Calculated properties

As measured, K2MnO4 (Pnma) has a formation enthalpy of -1180 kJ/mol, or -1.747 eV/atom (orthorhombic). According to r2SCAN+U, dipotassium manganate (Pnma, No. 62) has an E_f of -1.69 eV/atom.

According to DFT-r2SCAN, Zr₂Fe₃Co (R3̄m, No. 166) has a max. atomic moment of 2.59 μ_B, a saturation magnetic polarisation Js of 0.92 T, a magnitude of the spin polarisation of the Fermi-level density of states of 7 % and a lowest energy among non-FM spin configurations, referenced to FM of 95 meV per magnetic atom.

At the r2SCAN+DMFT on the frontier bands at 600 K, paramagnetic level, Na₂RhTeO₆ (R3, No. 146) (bands: r2scan, kelvin: 600) shows a band gap in the paramagnetic state (frontier-band DMFT) of 2.7 eV and a long-lived local moment along one axis from paramagnetic DMFT on the frontier bands of 1 μ_B.

At the DFT-r2SCAN level, Hg₂ZnWO₆ (R3̄, No. 148) shows a D_calc of 10.34 g cm⁻³, a decomposition energy (negative if stable) of 101 meV atom⁻¹ and an atomisation energy per atom of 4.09 eV/atom.

According to DFT-r2SCAN, NaCa2TiO4 (C2/c) has an average volume per atom of 12.3 Å3/atom.

At the a fit to the RPA's screening (on r2SCAN's bands) level, Cs₂LiAcBr₆ (Fm3̄m, No. 225) shows an inverse screening length of 1.18 Å⁻¹.

According to PBE linear response, mean field, Y₂FeGa₆ (Fm3̄m, No. 225) (transition: Curie) has a mean-field TC from linear-response exchange parameters of 232 K.

At the DFT-r2SCAN level, Fe2NiB3 (P21/m) (remark: the magnetic order is undecided) shows a magnetic moment of 0.64 μB per atom.

According to r2SCAN+rVV10, CaSe·2H₂O (P4mm, No. 99) has an E_f of -1.34 eV/atom.

According to DFT-r2SCAN, Dy₂MgRh (Fm3̄m, No. 225) has a D_calc of 8.36 g cm⁻³, a decomposition energy (negative if stable) of 139 meV atom⁻¹ and a DOS at EF of 0.64 per eV per atom.

According to r2SCAN+rVV10, SrNi₃O₆ (R3, No. 146) has an average volume per atom of 10.2 Å3/atom.

At the r2SCAN+U level, MnRuO₄ (P2₁/c, No. 14) shows a degree of spin polarisation of a current flowing in the best direction of 0.0 %, a maximum altermagnetic spin splitting of 0.00 eV, a mean altermagnetic band splitting of 0.000 eV and an energy gain of the most stable altermagnetic configuration over the lowest non-altermagnetic one of -2.1 meV per magnetic atom.

According to DFT-r2SCAN, CuMo2Te2I (P-6m2) has a D_calc of 5.38 g cm⁻³, a decomposition energy (negative if stable) of 69 meV atom⁻¹, an atomisation energy per atom of 3.72 eV/atom and a DOS at EF of 0.50 per eV per atom.

According to r2SCAN+U, Sr₂NiO₃Cl (P4/nmm, No. 129) (remark: the magnetic order is undecided) has a magnetic moment of 0.14 μB per atom.

According to DFT-PBE, Mn4FeSb5 (Cmcm) has a magnetic moment of 0.95 μB per atom.

At the DFT-HSE06 level, Mg2CdP2 (P-3m1) shows a computed band gap Eg of 1.26 eV.

According to DFT-r2SCAN, AgAuP₃ (C2/m, No. 12) has a magnetic moment of 0.00 μB per atom.

At the DFT-PBE level, Na5Co3H12 (Im-3m) shows a max. atomic moment of 0.43 μ_B, a saturation magnetic polarisation Js of 0.10 T, a magnitude of the spin polarisation of the Fermi-level density of states of 43 % and a lowest energy among non-FM spin configurations, referenced to FM of 1 meV per magnetic atom.

At the DFT-r2SCAN level, KNOF₂ (Pnma, No. 62) shows a magnetic moment of 0.00 μB per atom.

According to DFT-HSE06, Lu₃O₄Cl (Cmcm, No. 63) has a computed direct gap Eg^dir of 5.18 eV.

As measured, BaF2 (fluorite, Fm-3m) has a smallest direct gap of 11.0 eV (single crystal, Γ15-Γ1 interband transition, above exciton peak, reflection spectra). According to DFT-HSE06, orthorhombic BaF2 (Pnma) has a computed direct gap Eg^dir of 9.12 eV.

At the HSEsol level, CsCu₂ICl₂ (P2₁/m, No. 11) shows a magnetic moment of 0.00 μB per atom.

At the r2SCAN+D4 level, Sc2Ga2Te5 (P3m1) shows a D_calc of 5.28 g cm⁻³ and a decomposition energy (negative if stable) of 34 meV atom⁻¹.

According to DFT-HSE06, Ag₂AuSbTe₃ (Cc, No. 9) has a computed direct gap Eg^dir of 1.38 eV.